compound & symmetry & expt. & method & calculated band gap [eV] \\
\hline
wurtzite CdS & P63mc & band gap 2.4 eV (greenockite) & HSE06 hybrid DFT & 2.0 \\
BaMgAl & I4/mmm & - & HSEsol & 0.0 \\
Ir6Zn3Al2Ga & Immm & - & optB88-vdW & 0.0 \\
ordered Hf$_{0.25}$Zr$_{0.75}$S$_{0.25}$Se$_{1.75}$ & P3m1 & - & evGW0@r2SCAN & 1.2 \\